Computed values

| compound | space group | case | method | remark | result |
|---|---|---|---|---|---|
| In-Ga-Zn oxide (amorphous, 2:1:2 metal atomic ratio) | - | O atom (bonded to 1 In and 3 Zn at 1.95 to 2.17 Å), defect-free, melt-quenched sample 3 | r2SCAN | such values missed their lab check; a learned potential made the glass | quadrupole coupling C_Q of ¹⁷O 1.09 MHz; field-gradient asymmetry η 0.62 |
| bond-switching model of amorphous SiO$_{2}$ at normal density | - | reaction Si-O + HF → Si-F + H-O of one molecule with one Si-O bond, a single 1.64 Å bond, picked for its low product energy, between the attacked Si (bound to 4 O) and the leaving O (bound to 2 Si, bond angle 143°) | PBE0-D3(BJ) on r2SCAN+rVV10 geometries | barely checked against measurements; the glass is a bond-switching model; probably about 0.2 eV too low, to judge by coupled cluster on molecules | transition-state energy (relative to the free gas and the empty glass) 0.71 eV; activation barrier (from the molecule's lowest state beside the bond) 1.03 eV |
| amorphous InGaZnO4 (cooled at 270 K/ps) | - | O atom (neighbours In at 2.03 Å (which has 5 O), In at 2.07 Å (5 O), In at 2.10 Å (6 O); 2.58 Å from the defect) at an O vacancy holding one H (charge +1; as H on metal; the missing O was bonded to 1 In and 3 Zn; nearest metals Zn at 1.9 Å, Zn at 2.3 Å, In at 2.6 Å, Zn at 2.9 Å and Ga at 3.2 Å) | HSE06 on r2SCAN geometries | such values missed their lab check; a learned potential made the glass; includes a lasting rearrangement of the glass | quadrupole coupling C_Q of ¹⁷O 5.35 MHz; field-gradient asymmetry η 0.31 |
| porous organosilicate glass (SiCOH) with two methyl groups to three Si (modelled as Si27C18O45H54) | - | reaction Si-CH3 + HCl → Si-Cl + CH4 of one molecule with one Si-CH3 bond, at one 1.84 Å bond picked for a low transition state, with the attacked Si bonded to O at 1.61, O at 1.63, O at 1.63 and C at 1.84 Å, and the leaving C to 3 H and 1 Si at angles of 111°, 111° and 112° to the bond | PBE0-D3(BJ) on r2SCAN+rVV10 geometries | barely checked against measurements; the glass is a bond-switching model; probably about 0.2 eV too low, to judge by coupled cluster on molecules | transition-state energy (relative to the free gas and the empty glass) 1.50 eV; activation barrier (from the molecule's lowest state beside the bond) 1.93 eV |
| hydroxylated monoclinic ZrO2(-111), with 4.5 bridging OH per nm², carrying the product of MoCl5 → MoCl4* + Cl* | - | H2 adsorbed, 1.33 nm² of surface per supercell | transition-state theory on ωB97M-V//r2SCAN+rVV10 | not checked against measurements; the precursor's own reaction is doubtful; the reference surface relaxed to a lower form | log10 of the rate constant of molecular desorption in s⁻¹ (150 °C) 12.8; log10 of the rate constant of molecular desorption in s⁻¹ (250 °C) 13.0; log10 of the rate constant of molecular desorption in s⁻¹ (350 °C) 13.0; log10 of the rate constant of molecular desorption in s⁻¹ (450 °C) 13.1 |
| polar orthorhombic (Pca21) Hf0.5Zr0.5O2 with Y on 3.12% of the cation sites, Sc on 3.12% of the cation sites and compensating vacancies on 1.56% of the O sites | - | stress-free, one quasi-random Hf15Zr15YScO63 cell, uniform polarization reversal with oxygen crossing the cation planes, through Pbcm | r2SCAN+rVV10 | - | volume per cation site (at the transition state) 33.00 Å³; computed band gap (at the transition state) 3.8 eV |
| cyclo[C(CHC)CCHCHCH] surface species on ruthenium (0001) | - | - | optB88-vdW//rev-vdW-DF2 | the same calculation in rev-vdW-DF2 missed its lab check | formation energy (against CH4(g) and H2(g)) 7.00 eV |
| gas-phase dissociative electron attachment e⁻ + AcOnBu → CH3CH2CH2CHOC(O)CH3⁻ + H | - | parent molecule: butyl acetate | PBE0-D3(BJ)//ωB97X-D3(BJ) | not checked against measurements | thermochemical threshold energy at 0 K 3.58 eV |
| a Ge dangling bond (backed by three O) near the interface of nitrided GeO2 on Ge(001) | - | 5.1 Å into the amorphous GeO2 from interface 1, total charge 0, reaction: Ge• + H2 → Ge-H + H | r2SCAN | one path at one site in one model; the end was held apart, and is no minimum; a doubtful saddle; no saddle lies above both ends; not checked against measurements | reverse barrier 0.00 eV |
| SiH$_{3}$Br adsorbed on the Si-terminated (112) surface of tetragonal WSi$_{2}$ | - | - | optB88-vdW//rev-vdW-DF2 | the same calculation in rev-vdW-DF2 missed its lab check on binding energies | harmonic free energy of adsorption at 10 Pa (200 °C) 0.67 eV; harmonic free energy of adsorption at 10 Pa (300 °C) 0.89 eV; harmonic free energy of adsorption at 10 Pa (400 °C) 1.11 eV |
| bare (111) face of copper | - | reaction Ru(tmm)(CO)3 → Ru(tmm)(CO)2* + CO* (Ru(tmm)(CO)3 = tricarbonyl(trimethylenemethane)ruthenium) at a full inhibitor layer of benzotriazole (bound by benzotriazole → C6H4N3* + ½ H2; 4.7 per nm²), less one molecule per cell,, 1.48 nm² of surface per supercell | r2SCAN+rVV10 | not checked against measurements; the inhibitors move aside, over an unknown barrier | transition-state energy (relative to the separated reactants) 1.24 eV; activation barrier (from the adsorbed state) 1.81 eV; shift of the transition-state energy by the inhibitor (inhibited less uninhibited surface, each at its best site) 1.99 eV; reaction energy (from the separated reactants to the adsorbed products) 1.22 eV |
| aqueous cleavage of the Si-O bond of Si(CH3)3-OSi(CH3)2(OSi(CH3)3) by OH⁻ | - | associative pathway, 3 additional explicit waters, etchant concentration 1 mol/L | ωB97M-V/SMD//B3LYP-D4 | this method missed its lab check; the change with temperature is unreliable | Gibbs energy barrier at 80 °C (largest rise from the reactants or any minimum reached first) 94.9 kJ/mol; log10 of the Eyring rate per bond in s⁻¹ (80 °C, 1 mol/L of etchant) -1.2 |
| 3C-silicon carbide | - | P at an interstitial site ($\mathrm{P_{i}}$) | DD-RSH-CAM | - | distance from the P atom to its nearest neighbour, C (charge +5) 1.75 Å; distance from the P atom to its nearest neighbour, C (charge +2) 1.75 Å; distance from the P atom to its nearest neighbour, C (charge +1) 1.74 Å; distance from the P atom to its nearest neighbour, C (charge 0) 1.74 Å; distance from the P atom to its nearest neighbour, C (charge -1) 1.77 Å |
| atomic Rh adsorbed on Rh(111) precovered with 7.9 CO per nm² | - | 1.01 nm² cell | r2SCAN+rVV10//rev-vdW-DF2 | the same calculation in rev-vdW-DF2 missed its lab check on clean surfaces; the slab's lower magnetic state isn't used | formation energy (against Rh(s)) 1.33 eV; change in adsorption energy from the clean surface (positive if weaker) -0.29 eV |
| bare TiN(100) | - | reaction ethanedithiol → C2H5S2* + H* (by S-H scission, on the surface's metal atoms; ethanedithiol = 1,2-ethanedithiol), 1.16 nm² cell | optB88-vdW//r2SCAN+rVV10 | r2SCAN+rVV10 missed its lab check on barriers; a structure isn't fully relaxed; its electronic state is in doubt | activation barrier (from the adsorbed state) 0.61 eV |
| bare monoclinic HfO$_{2}$($\bar{1}$11) substrate | - | ordered monolayer of the phosphonic acid C11H26NO3P (R-PO(OH)2 → RPO3H* + H*, R = 11-aminoundecyl, H* on a surface anion), coverage 4.58 molecules nm⁻², 2 per surface cell | rev-vdW-DF2 | a proton has passed between the heads, so the equation gives their average form | number of gauche bonds in the tails 0 per cell; mean number of bonds to the surface 1.5 per molecule; mean bond length from the molecule's O to the surface's Hf 2.16 Å |
| silicon | - | S-O pair ($\mathrm{S_{Si}}$–$\mathrm{O_{i}}$), charge +2, Cs symmetry, local vibrational mode: the highest of 2, an asymmetric Si-O-Si stretch | r2SCAN | - | harmonic wavenumber 1110 cm-1; harmonic wavenumber (64-site cell, one k-point) 1124 cm-1; harmonic wavenumber (¹⁸O in place of ¹⁶O at the defect's O) 1060 cm-1; harmonic wavenumber (³⁰Si in place of ²⁸Si at a Si 1.60 Å from the defect's O) 1104 cm-1 |
| trigonal Ta₂N (tantalum heminitride) | P-31m | Ag replacing N, energetically preferred site among the inequivalent ones | RPBE on r2SCAN geometries | not checked against measurements | solution energy (against bulk Ag and N2) 8.74 eV |
| gas-phase dissociation GaCl2(NMe3) → GaCl(NMe3) + Cl | - | - | r2SCAN-D4//ωB97X-D3(BJ) | not checked against measurements | bond dissociation energy at 0 K 2.87 eV |
| organosilicate glass (SiCOH) with one methyl group to three Si (modelled as Si30C10O55H30) | - | one H2 molecule, at one cell's bottleneck, in a ring of 11 Si and 11 O atoms, centred 1.76 Å from the nearest atom of the undisturbed glass, closest contact H to H 2.01 Å | transition-state theory on r2SCAN+rVV10 | not checked against measurements; the glass is a bond-switching model; uncertain by an order of magnitude or more; a real film may be far more permeable | log10 of the permeability in mol/(m s Pa) (that cell's, dilute gas, 25 °C) -19.3; log10 of the permeability in mol/(m s Pa) (that cell's, dilute gas, 200 °C) -16.8; log10 of the permeability in mol/(m s Pa) (that cell's, dilute gas, 400 °C) -15.5 |
| cobalt monosilicide | P2$_{1}$3 | free-standing [110] NW (diameter 0.55 nm), 14 atoms per unit cell, composition Co$_{7}$Si$_{7}$ | RPBE on rescaled r2SCAN geometries | partly reconstructed from the ideal cut | density of states at the Fermi level 1.03 states/(eV atom) |
| ligand exchange between [TeO(OH)$_{5}$]⁻ and HF yielding [TeOF(OH)$_{4}$]⁻ and H$_{2}$O in aqueous solution | - | - | ωB97M-V/C-PCM//B3LYP-D4 with no outer waters | not checked against measurements, and ωB97M-V/SMD's mean absolute error on binding constants is 8.1 log units | log10 of the equilibrium constant at 25 °C 7.4 |
| Co + Ba system (two neutral atoms in free space) | - | head-on impact, CM-frame energies, lowest electronic state obtained | scalar-relativistic LDA | not checked against measurements | distance of closest approach (at 1000 eV) 0.627 Å; distance of closest approach (at 3000 eV) 0.4514 Å |
| tantalum interstitial in amorphous Ti$_{37}$Al$_{27}$C$_{36}$ | - | geometry-optimized from the largest cavities, site average | r2SCAN | not checked against measurements; a learned potential made the glass | solution energy (against bulk Ta) -0.01 eV |
| cubic boron phosphide | - | substitutional C on the P site ($\mathrm{C_{P}}$), charge state -1, free-carrier scattering neglected, defect concentration 1 × 10²⁰ cm⁻³ | PBEsol (partly with r2SCAN force constants) + T-matrix and Boltzmann transport | the same calculation in r2SCAN missed its lab check on dopants that give free carriers; from a small supercell, whose images affect the defect strongly | mean phonon-defect scattering rate (1.5 THz) 0.014 ns⁻¹; mean phonon-defect scattering rate (2 THz) 0.044 ns⁻¹; mean phonon-defect scattering rate (3 THz) 0.22 ns⁻¹; mean phonon-defect scattering rate (4 THz) 0.71 ns⁻¹; mean phonon-defect scattering rate (6 THz) 5.3 ns⁻¹; mean phonon-defect scattering rate (8 THz) 26 ns⁻¹ |
| ($\bar{1}$01) twin domain boundary in β-Ga$_{2}$O$_{3}$ | - | - | HSE06 | from thin grains and few k-points, so it can be tenths of an eV off; the two grains' band edges are offset, which narrows the gap | computed band gap 3.55 eV; highest occupied level relative to the bulk valence band maximum 0.35 eV; lowest empty level relative to the bulk conduction band minimum -0.18 eV |
| SiBr$_{2}$/Mo(111) | - | - | detailed balance with unit sticking on RPBE//rev-vdW-DF2 | the same calculation in rev-vdW-DF2 missed its lab check on binding energies | log10 of the desorption rate constant in s⁻¹ (200 °C) -12.6; log10 of the desorption rate constant in s⁻¹ (300 °C) -7.5; log10 of the desorption rate constant in s⁻¹ (400 °C) -4.0 |
| A-type lanthanum oxide | - | K at an interstitial site ($\mathrm{K_{i}}$), chemical potentials referenced to the elemental phases | rev-vdW-DF2 with HSE06 band edges | a lower state may be missing; not checked against measurements | formation energy with Fermi level in mid gap 2.12 eV; most stable charge with Fermi level in mid gap 1 e |
| amorphous In-Ga-Zn oxide (In:Ga:Zn = 3:1:1) | - | O atom (bonded to 3 Ga; 2.85 Å from the defect) at an O vacancy holding one H (charge +1; as H on metal; the missing O was bonded to 2 In and 2 Zn; nearest metals Zn at 1.8 Å, In at 2.2 Å, Zn at 2.6 Å, In at 3.1 Å and Ga at 3.1 Å) | LAK on r2SCAN geometries | such values missed their lab check; a learned potential made the glass | quadrupole coupling C_Q of ¹⁷O 5.63 MHz |
| AlN(0001), with NH2 on three in four of the top Al atoms and NH3 on the rest | - | tricarbonyl(2,3-dimethylbutadiene)ruthenium adsorbed, 1.00 nm² cell, gas at 10 Pa | transition-state theory on ωB97M-V//r2SCAN+rVV10 | not checked against measurements; the polar slab has an unscreened field | log10 of the equilibrium fractional coverage by the intact molecule, ignoring reactions (250 °C) -8.0 |
| O$_{3}$ on an initially clean (110) surface of RuAl | - | coverage 1.00 per nm², reacted: split into 3 × O (on Al and Ru), 2 O-O bonds opened | r2SCAN+rVV10 | - | net Bader charge on the adsorbate's original atoms -3.67 e; work function change on adsorption 0.36 eV |
| amorphous SiBCN with 8% H (modelled as Si28B24N54C8H10) | - | reaction B-C + H2 → B-H + H-C of one molecule with one B-C bond, at one 1.57 Å bond picked as typical, with the attacked B bonded to 2 N and 1 C, and the leaving C to 2 B and 2 Si at angles of 108°, 113° and 114° to the bond | r2SCAN+rVV10 | this method missed its lab check on reaction energies; the glass is a bond-switching model; this glass's gap and easiest reactions may be those of defects | free energy of reaction (each gas at 1 bar, 25 °C) 0.64 eV; free energy of reaction (each gas at 1 bar, 400 °C) 1.14 eV; free energy of reaction (each gas at 1 bar, 900 °C) 1.82 eV |